Computed values

ordered Hg0.4Cd0.6S (R3m), at the lattice parameters of Hg2Zn3S5 by r2SCAN => lowest optical phonon at the zone centre (negative if imaginary) -27.03 cm⁻¹
Zr2SnS5Se (P3m1) by r2SCAN+D3(BJ) => lowest optical phonon at the zone centre (negative if imaginary) 23.27 cm⁻¹
TiCu2Al (P4mm) by MACE-MPA-0 (machine-learned potential) => lowest optical phonon at the zone centre (negative if imaginary) 153.6 cm⁻¹
CuHg2ScSe4 (I-4) by SevenNet-l3i5 (machine-learned potential) => lowest optical phonon at the zone centre (negative if imaginary) 26.55 cm⁻¹